zinc blende SiGe [F-43m, no. 216], F_i–P_Si, ordered alloy, ground-state structure in each charge state by DD-r²SCAN (remark: not checked against measurements) => relaxation volume in charge state 0 4.8 Å3, minimum dE_f/dε over defect orientations for biaxial tensile strain in the (001) plane, charge state 0 -35 meV/%, max. slope of formation energy vs. (001) biaxial tensile strain across orientational variants of the defect, charge 0 -33 meV/%, rate of change of the formation energy with uniaxial-stress tensile strain along [110], q = 0, lowest value over orientations -29 meV/%, highest slope of formation energy vs. tensile strain among defect orientations, uniaxial stress along [110], charge 0 -5 meV/%
c-BN, V_B defect, most stable configuration of each charge state by DD-r²SCAN (remark: not checked against measurements) => relaxation volume in charge state -1 with the Fermi level at the valence band maximum 1.7 Å3, trace of the relaxation volume tensor for q = -1, EF at the CBM 1.1 Å3, lowest (most negative or least positive) strain derivative of the formation energy among defect orientations, (001) biaxial tension, charge state -1, Fermi level at the valence band maximum -107 meV/%, maximum dE_f/dε over defect orientations for biaxial tensile strain in the (001) plane, q = -1, EF at the VBM -51 meV/%, strain derivative of the defect formation energy for uniaxial stress along [110] (tensile strain positive), charge state -1, EF at the VBM, minimum over defect orientations -96 meV/%, max. dE_f/dε over orientations (uniaxial stress ∥ [110], tensile ε > 0, q = -1, EF = E_VBM) -12 meV/%